First-principles data

crystal & symmetry & system & method & remark & result \\
\hline
bixbyite indium sesquioxide & - & $\mathrm{Cr_{In}}$ center, charge +2, spin 1/2, on the In site with 6 O at a mean 2.19 Å, about C2 symmetry, nucleus: O with 1 Cr at 1.73 Å and 2 In at 2.38 to 2.49 Å, 1.73 Å from the atom with the most spin, mean of 2 alike & r2SCAN on HSE06 geometries & in a test radical the isotropic part was over 25% off the all-electron value & ¹⁷O Fermi contact term 8.51 MHz; ¹⁷O anisotropic hfi parameter (A∥ − a)/2 -7.03 MHz \\
hafnium orthosilicate & #141 & $\mathrm{Al_{Si}}$–$\mathrm{Al_{Si}}$ pair, charge -1, spin 1/2, about Cs symmetry, nucleus: O with 1 Si at 1.63 Å and 2 Hf at 2.11 to 2.30 Å, 2.79 Å from the atom with the most spin, mean of 2 alike & HSE06 & this charge is never the stable one & ¹⁷O Fermi contact term -4.74 MHz; ¹⁷O anisotropic hfi parameter (A∥ − a)/2 -5.23 MHz; quadrupolar coupling constant χ of oxygen-17 2.91 MHz; EFG asymmetry parameter η 0.89; net spin within the atom's Voronoi cell 0.027 electrons; s-projected spin magnetization within the atom's PAW sphere 0.001 electrons \\
low quartz (silicon dioxide) & - & $\mathrm{P_{Si}}$–$\mathrm{Sn_{Si}}$ pair, charge 0, spin 1/2, about C1 symmetry, nucleus: O with 2 Si at 1.61 to 1.62 Å, 3.33 Å from the atom with the most spin & r2SCAN on HSE06 geometries & in a test radical the isotropic part was over 25% off the all-electron value & ¹⁷O Fermi contact term -21.0 MHz; ¹⁷O anisotropic hfi parameter (A∥ − a)/2 -2.27 MHz \\
tetragonal SrTiO3 & I4/mcm & Mo on Ti's site, charge +1, spin 1/2, about C1 symmetry, nucleus: O with 1 Mo at 1.96 Å, 1 Ti at 1.99 Å and 2 Sr at 2.70 to 2.72 Å, 1.96 Å from the atom with the most spin & DD-PBE0 on HSE06 geometries & some of the distortion may be the host's own & ¹⁷O Fermi contact term 0.01 MHz; ¹⁷O anisotropic hfi parameter (A∥ − a)/2 -8.12 MHz; quadrupolar coupling constant χ of oxygen-17 -1.82 MHz; net spin within the atom's Voronoi cell 0.057 electrons \\
monoclinic HfO2 & P21/c & Ba on Hf's site next to Zr on Hf's site, charge -1, spin 1/2, about C1 symmetry, nucleus: O with 2 Hf at 2.00 to 2.07 Å, 1 O at 2.04 Å and 1 Ba at 2.45 Å, 2.04 Å from the atom with the most spin & DD-PBE0 on HSE06 geometries & this charge is never the stable one & ¹⁷O Fermi contact term -62.4 MHz; ¹⁷O anisotropic hfi parameter (A∥ − a)/2 -73.5 MHz; quadrupolar coupling constant χ of oxygen-17 -6.51 MHz; net spin within the atom's Voronoi cell 0.435 electrons \\
anatase (titania) & - & $\mathrm{Cr_{Ti}}$ center, charge +1, spin 1/2, about Cs symmetry, nucleus: O with 2 Ti at 1.88 to 1.92 Å and 1 Cr at 2.07 Å, 2.07 Å from the atom with the most spin & PBEsol on HSE06 geometries & - & ¹⁷O Fermi contact term 0.04 MHz; ¹⁷O anisotropic hfi parameter (A∥ − a)/2 -4.68 MHz; quadrupolar coupling constant χ of oxygen-17 1.50 MHz; net spin within the atom's Voronoi cell 0.023 electrons \\
ordered Hf$_{0.5}$Zr$_{0.5}$O$_2$ & #7 & $\mathrm{Cr_{Hf}}$ center, polar orthorhombic phase, Hf and Zr in alternate (001) planes, charge +1, spin 1/2, about C1 symmetry, nucleus: O with 1 Cr at 1.94 Å, 2 Zr at 2.17 to 2.30 Å and 1 Hf at 2.41 Å, 1.94 Å from the atom with the most spin & DD-PBE0 on HSE06 geometries & may be spin-contaminated & ¹⁷O Fermi contact term 2.53 MHz; ¹⁷O anisotropic hfi parameter (A∥ − a)/2 -5.96 MHz; quadrupolar coupling constant χ of oxygen-17 -3.61 MHz; net spin within the atom's Voronoi cell -0.004 electrons \\
α-Al2O3 & R-3c & F on O's site next to Mg on Al's site, charge -1, spin 1/2, about C1 symmetry, nucleus: O with 4 Al at 1.82 to 2.04 Å, 2.04 Å from the atom with the most spin & DD-PBE0 on HSE06 geometries & this charge is never the stable one & ¹⁷O Fermi contact term -166 MHz; ¹⁷O anisotropic hfi parameter (A∥ − a)/2 -10.2 MHz; quadrupolar coupling constant χ of oxygen-17 2.22 MHz; net spin within the atom's Voronoi cell 0.100 electrons \\
rock-salt magnesia & - & $\mathrm{Na_{Mg}}$–$\mathrm{V_{O}}$ pair, charge 0, spin 1/2, about C4v symmetry, nucleus: O with 5 Mg at 2.02 to 2.11 Å and 1 Na at 2.21 Å, 4.8 Å from the atom with the most spin, mean of 4 alike & HSE06 & - & ¹⁷O Fermi contact term -8.77 MHz; ¹⁷O anisotropic hfi parameter (A∥ − a)/2 -1.87 MHz; quadrupolar coupling constant χ of oxygen-17 1.16 MHz; EFG asymmetry parameter η 0.39; net spin within the atom's Voronoi cell 0.011 electrons; s-projected spin magnetization within the atom's PAW sphere 0.001 electrons \\
α-quartz germanium oxide & #152 & $\mathrm{Hf_{Ge}}$–$\mathrm{H_{i}}$ pair, charge 0, spin 1/2, about C1 symmetry, nucleus: O with 2 Ge at 1.73 to 1.80 Å, 1.8 Å from the atom with the most spin & r2SCAN on HSE06 geometries & this charge is never the stable one; in a test radical the isotropic part was over 25% off the all-electron value & ¹⁷O Fermi contact term -102 MHz; ¹⁷O anisotropic hfi parameter (A∥ − a)/2 -24.8 MHz \\
beta-Ga2O3 & C2/m & Be on Ga's site next to In on Ga's site, charge 0, spin 1/2, on the Ga site with 4 O at a mean 1.84 Å and the Ga site with 6 O at a mean 2.00 Å, about C1 symmetry, nucleus: O with 3 Ga at 1.85 to 1.94 Å, 2.77 Å from the atom with the most spin & HSE06 & - & ¹⁷O Fermi contact term -3.54 MHz; ¹⁷O anisotropic hfi parameter (A∥ − a)/2 -3.93 MHz; quadrupolar coupling constant χ of oxygen-17 6.91 MHz; EFG asymmetry parameter η 0.14; net spin within the atom's Voronoi cell 0.019 electrons; s-projected spin magnetization within the atom's PAW sphere 0.001 electrons \\
monoclinic zirconium oxide & #14 & $\mathrm{Si_{Zr}}$–$\mathrm{Ta_{Zr}}$ pair, charge 0, spin 1/2, about C1 symmetry, nucleus: O with 1 Si at 1.67 Å and 2 Zr at 2.12 to 2.20 Å, 1.67 Å from the atom with the most spin & r2SCAN on HSE06 geometries & this charge is never the stable one; in a test radical the isotropic part was over 25% off the all-electron value & ¹⁷O Fermi contact term -49.0 MHz; ¹⁷O anisotropic hfi parameter (A∥ − a)/2 -9.03 MHz \\
hexagonal La2O3 & P-3m1 & N on O's site next to a vacancy of La, charge -3, spin 1/2, on the O site with 6 La at a mean 2.73 Å, about C1 symmetry, nucleus: O with 4 La at 2.36 to 2.40 Å, 3.0 Å from the atom with the most spin & HSE06 & - & ¹⁷O Fermi contact term -0.15 MHz; ¹⁷O anisotropic hfi parameter (A∥ − a)/2 -0.89 MHz; quadrupolar coupling constant χ of oxygen-17 0.31 MHz; EFG asymmetry parameter η 0.14; net spin within the atom's Voronoi cell 0.004 electrons; PAW-sphere p spin population of the atom 0.003 electrons \\
cubic yttrium(III) oxide & - & $\mathrm{Al_{Y}}$–$\mathrm{Hf_{Y}}$ pair, charge 0, spin 1/2, on the Y site with 6 O at a mean 2.28 Å and the Y site with 6 O at a mean 2.28 Å, about C1 symmetry, nucleus: O with 4 Y at 2.23 to 2.31 Å, 4.09 Å from the atom with the most spin & r2SCAN on HSE06 geometries & in a test radical the isotropic part was over 25% off the all-electron value & ¹⁷O Fermi contact term -23.7 MHz; ¹⁷O anisotropic hfi parameter (A∥ − a)/2 -4.54 MHz \\
zirconium orthosilicate & #141 & $\mathrm{N_{O}}$–$\mathrm{V_{O}}$ pair, charge +2, spin 1/2, about Cs symmetry, nucleus: O with 1 Si at 1.63 Å and 2 Zr at 2.15 to 2.21 Å, 2.97 Å from the atom with the most spin, mean of 2 alike & DD-PBE0 on HSE06 geometries & - & ¹⁷O Fermi contact term -1.43 MHz; ¹⁷O anisotropic hfi parameter (A∥ − a)/2 -1.16 MHz; net spin within the atom's Voronoi cell 0.005 electrons \\
rutile stannic oxide & - & $\mathrm{Al_{Sn}}$–$\mathrm{Al_{Sn}}$ pair, charge 0, spin 1, about C1 symmetry, nucleus: O with 2 Al at 2.12 to 2.17 Å and 1 Sn at 2.21 Å, with the most spin & DD-PBE0 on HSE06 geometries & - & ¹⁷O Fermi contact term -26.0 MHz; ¹⁷O anisotropic hfi parameter (A∥ − a)/2 -66.6 MHz; quadrupolar coupling constant χ of oxygen-17 -13.9 MHz; net spin within the atom's Voronoi cell 0.918 electrons \\